When ZnCd5Se6 (space group P31m) is calculated with Stillinger-Weber (force field), the cell volume per atom is 26.8 Å^3/atom.